(101)-oriented alpha-cristobalite SiO2 with a silanol number of 4.9 OH/nm2 (all single silanols), reaction O-H* + Si2Cl6 + H2O → O-Si(SiCl3)Cl2* + HCl + H2O (first ligand exchange; SiCl3 = trichlorosilyl), 1.63 nm² cell; r²SCAN+rVV10; energy of the slab's highest occupied state with respect to vacuum prior to reaction: -8.31 eV; pre-reaction slab LUMO (vs. vacuum): -1.60 eV; slab HOMO energy vs. vacuum after reaction (any gas-phase product removed): -7.85 eV; E_LUMO of the reacted slab vs. vacuum (any gas-phase product removed): -1.72 eV
Ge(100)-(2×1), with one H on each dimer atom, etch step F2(g) → F (on a further Ge and a further Ge) + F (on the site's neighbour Ge), with the surface's Ge-Ge parted (the first reaction of F2 near the Ge-Ge back bond of (*Ge)2(*GeH)GeF), 1.28 nm² cell; r²SCAN+rVV10 (remark: its k-points omit Γ, so the gap may be too wide); energy of the highest occupied state of the initial slab, referenced to vacuum: -5.22 eV; E_LUMO (slab, before reaction, vs. vacuum): -3.83 eV